Calculated properties

Co4Ni5 [I4/mmm] by r2SCAN -> elongation of the equilibrium crystal habit 1, equilibrium morphology flatness 1, dominant facet family's share of the equilibrium crystal shape (ECS) area 58 %, average surface energy of the equilibrium crystal shape 2.36 J/m², formation energy E_f of 5 nm NPs 0.201 eV atom⁻¹, sphericity (Wulff construction) 0.94
Sn5Te6 [R-3m] by r2SCAN+rVV10 -> elongation of the equilibrium crystal habit 1, equilibrium morphology flatness 2.19, dominant facet family's share of the equilibrium crystal shape (ECS) area 46 %, average surface energy of the equilibrium crystal shape 0.285 J/m², formation energy E_f of 5 nm NPs -0.183 eV atom⁻¹, sphericity (Wulff construction) 0.81
LuThNi10 [Pmmm] by r2SCAN -> elongation of the equilibrium crystal habit 1.05, equilibrium morphology flatness 1, average surface energy of the equilibrium crystal shape 2.133 J/m², formation energy E_f of 5 nm NPs -0.109 eV atom⁻¹, sphericity (Wulff construction) 0.97
MoRu7 [P-6m2] by r2SCAN -> elongation of the equilibrium crystal habit 1, equilibrium morphology flatness 1.05, dominant facet family's share of the equilibrium crystal shape (ECS) area 33 %, average surface energy of the equilibrium crystal shape 3.06 J/m², formation energy E_f of 5 nm NPs 0.293 eV atom⁻¹, sphericity (Wulff construction) 0.95
Y3Tl5 [Cmcm] by r2SCAN -> elongation of the equilibrium crystal habit 1.01, equilibrium morphology flatness 1.121, dominant facet family's share of the equilibrium crystal shape (ECS) area 39 %, average surface energy of the equilibrium crystal shape 0.79 J/m², formation energy E_f of 5 nm NPs -0.251 eV atom⁻¹, sphericity (Wulff construction) 0.95
defect chalcopyrite CdIn2Te4 [I-4] by r2SCAN+rVV10 -> elongation of the equilibrium crystal habit 1.07, equilibrium morphology flatness 1, dominant facet family's share of the equilibrium crystal shape (ECS) area 46 %, average surface energy of the equilibrium crystal shape 0.49 J/m², formation energy E_f of 5 nm NPs -0.338 eV atom⁻¹, sphericity (Wulff construction) 0.95
Rb2InGe4As7 [Cm] by r2SCAN+rVV10 (remark: with most of the surface rearranged) -> elongation of the equilibrium crystal habit 1.11, equilibrium morphology flatness 1.49, dominant facet family's share of the equilibrium crystal shape (ECS) area 28 %, average surface energy of the equilibrium crystal shape 0.47 J/m², formation energy E_f of 5 nm NPs -0.151 eV atom⁻¹, sphericity (Wulff construction) 0.90
Ti2NbSn [Cmcm] by r2SCAN -> elongation of the equilibrium crystal habit 1.11, equilibrium morphology flatness 1.08, dominant facet family's share of the equilibrium crystal shape (ECS) area 32 %, average surface energy of the equilibrium crystal shape 1.81 J/m², formation energy E_f of 5 nm NPs -0.099 eV atom⁻¹, sphericity (Wulff construction) 0.94
Sc4SnS2 [Cmcm] by r2SCAN+rVV10 -> elongation of the equilibrium crystal habit 1.16, equilibrium morphology flatness 1.03, dominant facet family's share of the equilibrium crystal shape (ECS) area 54 %, average surface energy of the equilibrium crystal shape 1.138 J/m², formation energy E_f of 5 nm NPs -1.323 eV atom⁻¹, sphericity (Wulff construction) 0.90
ThPtGa3 [I4mm] by r2SCAN+rVV10 -> elongation of the equilibrium crystal habit 1.18, equilibrium morphology flatness 1, average surface energy of the equilibrium crystal shape 1.54 J/m², formation energy E_f of 5 nm NPs -0.629 eV atom⁻¹, sphericity (Wulff construction) 0.94, area fraction of {001} facets in the Wulff shape 2 %
Pr6ZnN4 [Cmcm] by r2SCAN -> elongation of the equilibrium crystal habit 1.06, equilibrium morphology flatness 1.002, dominant facet family's share of the equilibrium crystal shape (ECS) area 40 %, average surface energy of the equilibrium crystal shape 0.91 J/m², formation energy E_f of 5 nm NPs -0.982 eV atom⁻¹, sphericity (Wulff construction) 0.92
In3SbSe2 [I4/mmm] by r2SCAN+rVV10 -> elongation of the equilibrium crystal habit 1.09, equilibrium morphology flatness 1, dominant facet family's share of the equilibrium crystal shape (ECS) area 41 %, average surface energy of the equilibrium crystal shape 0.48 J/m², formation energy E_f of 5 nm NPs -0.341 eV atom⁻¹, sphericity (Wulff construction) 0.94
Zr2CTe [P63/mmc] by r2SCAN+rVV10 -> elongation of the equilibrium crystal habit 1, equilibrium morphology flatness 1.187, dominant facet family's share of the equilibrium crystal shape (ECS) area 28 %, average surface energy of the equilibrium crystal shape 1.56 J/m², formation energy E_f of 5 nm NPs -0.863 eV atom⁻¹, sphericity (Wulff construction) 0.95
Hf11N12 [P-1] by r2SCAN -> elongation of the equilibrium crystal habit 1.03, equilibrium morphology flatness 1.11, dominant facet family's share of the equilibrium crystal shape (ECS) area 36.2 %, average surface energy of the equilibrium crystal shape 1.61 J/m², formation energy E_f of 5 nm NPs -1.735 eV atom⁻¹, sphericity (Wulff construction) 0.82
NdSbSe [P4/nmm] by r2SCAN+rVV10 -> elongation of the equilibrium crystal habit 1, equilibrium morphology flatness 1.002, dominant facet family's share of the equilibrium crystal shape (ECS) area 48 %, average surface energy of the equilibrium crystal shape 0.75 J/m², formation energy E_f of 5 nm NPs -1.490 eV atom⁻¹, sphericity (Wulff construction) 0.93
Ba2In2Sb3 [C2/m] by r2SCAN+rVV10 -> elongation of the equilibrium crystal habit 1.02, equilibrium morphology flatness 1.129, dominant facet family's share of the equilibrium crystal shape (ECS) area 14 %, average surface energy of the equilibrium crystal shape 0.50 J/m², formation energy E_f of 5 nm NPs -0.665 eV atom⁻¹, sphericity (Wulff construction) 0.94
stannite Cu2CdSiTe4 [I-42m] by r2SCAN+rVV10 -> elongation of the equilibrium crystal habit 1, equilibrium morphology flatness 1.25, dominant facet family's share of the equilibrium crystal shape (ECS) area 42 %, average surface energy of the equilibrium crystal shape 0.53 J/m², formation energy E_f of 5 nm NPs -0.090 eV atom⁻¹, sphericity (Wulff construction) 0.95
L12 La3In [Pm-3m] by r2SCAN+rVV10 -> elongation of the equilibrium crystal habit 1, equilibrium morphology flatness 1, dominant facet family's share of the equilibrium crystal shape (ECS) area 55 %, average surface energy of the equilibrium crystal shape 0.952 J/m², formation energy E_f of 5 nm NPs -0.148 eV atom⁻¹, sphericity (Wulff construction) 0.93
TaSe4 [P4/mcc] by r2SCAN+rVV10 -> elongation of the equilibrium crystal habit 2.11, equilibrium morphology flatness 1, dominant facet family's share of the equilibrium crystal shape (ECS) area 41 %, average surface energy of the equilibrium crystal shape 0.27 J/m², formation energy E_f of 5 nm NPs -0.516 eV atom⁻¹, sphericity (Wulff construction) 0.87
YZrSb [I4/mmm] by r2SCAN+rVV10 -> elongation of the equilibrium crystal habit 1, equilibrium morphology flatness 1.23, dominant facet family's share of the equilibrium crystal shape (ECS) area 34 %, average surface energy of the equilibrium crystal shape 1.32 J/m², formation energy E_f of 5 nm NPs -0.692 eV atom⁻¹, sphericity (Wulff construction) 0.93
Sr3Ac2Sn4 [P21/c] by r2SCAN+rVV10 -> elongation of the equilibrium crystal habit 1.04, equilibrium morphology flatness 1.011, dominant facet family's share of the equilibrium crystal shape (ECS) area 19 %, average surface energy of the equilibrium crystal shape 0.90 J/m², formation energy E_f of 5 nm NPs -0.620 eV atom⁻¹
Pd5HgSb [P4/mmm] by r2SCAN+rVV10 -> elongation of the equilibrium crystal habit 1, equilibrium morphology flatness 1.07, average surface energy of the equilibrium crystal shape 1.493 J/m², formation energy E_f of 5 nm NPs -0.128 eV atom⁻¹, sphericity (Wulff construction) 0.97
Ag3Hg2In3Te8 [P-4] by r2SCAN+rVV10 -> elongation of the equilibrium crystal habit 1, equilibrium morphology flatness 1.44, dominant facet family's share of the equilibrium crystal shape (ECS) area 37 %, average surface energy of the equilibrium crystal shape 0.325 J/m², formation energy E_f of 5 nm NPs -0.188 eV atom⁻¹, sphericity (Wulff construction) 0.87
Ruddlesden-Popper Sr2NdMn2O7 by r2SCAN -> elongation of the equilibrium crystal habit 1, equilibrium morphology flatness 1.45, dominant facet family's share of the equilibrium crystal shape (ECS) area 43 %, average surface energy of the equilibrium crystal shape 0.97 J/m², formation energy E_f of 5 nm NPs -2.764 eV atom⁻¹, sphericity (Wulff construction) 0.85
SbTe2Se6 [C2/m] by r2SCAN+rVV10 -> elongation of the equilibrium crystal habit 1.09, equilibrium morphology flatness 1.87, dominant facet family's share of the equilibrium crystal shape (ECS) area 44 %, average surface energy of the equilibrium crystal shape 0.269 J/m², formation energy E_f of 5 nm NPs 0.012 eV atom⁻¹, sphericity (Wulff construction) 0.82
BaHf(BO3)2 [R-3c] by r2SCAN (remark: with most of the surface rearranged) -> elongation of the equilibrium crystal habit 1, equilibrium morphology flatness 1.18, dominant facet family's share of the equilibrium crystal shape (ECS) area 56 %, average surface energy of the equilibrium crystal shape 0.79 J/m², formation energy E_f of 5 nm NPs -3.123 eV atom⁻¹, sphericity (Wulff construction) 0.91
ordered Rb0.5Li1.5Se [C2/m] by r2SCAN+rVV10 -> elongation of the equilibrium crystal habit 1.03, equilibrium morphology flatness 1.22, dominant facet family's share of the equilibrium crystal shape (ECS) area 27 %, average surface energy of the equilibrium crystal shape 0.39 J/m², formation energy E_f of 5 nm NPs -1.290 eV atom⁻¹, sphericity (Wulff construction) 0.903
Sr4Mn3O10 [Cmce] by r2SCAN+U -> elongation of the equilibrium crystal habit 1.02, equilibrium morphology flatness 1.051, dominant facet family's share of the equilibrium crystal shape (ECS) area 31 %, average surface energy of the equilibrium crystal shape 1.00 J/m², formation energy E_f of 5 nm NPs -2.524 eV atom⁻¹, sphericity (Wulff construction) 0.91
Ba4LaO5 [I4] by r2SCAN -> elongation of the equilibrium crystal habit 1, equilibrium morphology flatness 1.006, dominant facet family's share of the equilibrium crystal shape (ECS) area 54 %, average surface energy of the equilibrium crystal shape 0.44 J/m², formation energy E_f of 5 nm NPs -2.755 eV atom⁻¹, sphericity (Wulff construction) 0.88
Sb2AsS2 [C2/m] by r2SCAN+D4 -> elongation of the equilibrium crystal habit 1.12, equilibrium morphology flatness 1.88, dominant facet family's share of the equilibrium crystal shape (ECS) area 40 %, average surface energy of the equilibrium crystal shape 0.39 J/m², formation energy E_f of 5 nm NPs -0.136 eV atom⁻¹, sphericity (Wulff construction) 0.86
Ca2Sn3O8 [C2/m] by r2SCAN -> elongation of the equilibrium crystal habit 1.049, equilibrium morphology flatness 1.41, dominant facet family's share of the equilibrium crystal shape (ECS) area 34 %, average surface energy of the equilibrium crystal shape 1.06 J/m², formation energy E_f of 5 nm NPs -2.217 eV atom⁻¹, sphericity (Wulff construction) 0.91
MgBeSn2As4 [I-4] by r2SCAN+rVV10 -> elongation of the equilibrium crystal habit 1.09, equilibrium morphology flatness 1, dominant facet family's share of the equilibrium crystal shape (ECS) area 34 %, average surface energy of the equilibrium crystal shape 0.87 J/m², formation energy E_f of 5 nm NPs -0.137 eV atom⁻¹, sphericity (Wulff construction) 0.96